DFT results

Compound, Space group, System, Theory, Result
ordered Hg₀.₂Cd₀.₈Se₀.₂Te₀.₈, R3m, -, DFT-r2SCAN, calculated band gap 0.4 eV
TaPtPd₄, P2/m, -, MACE-MPA-0 (machine-learned potential), volume 16 Å³/atom
SrPtAl₂Si, I4mm, -, DFT-r2SCAN, "resistivity times mean free path, ρλ (along c) 20.40 10⁻¹⁶ Ω m²"
CsAcF₄, P4/mmm, "+3% uniaxial strain along [001], other dimensions held", rSCAN, "energy relative to the unstrained cell 3.524 meV/atom; uniaxial stress, positive in tension 2.213 GPa"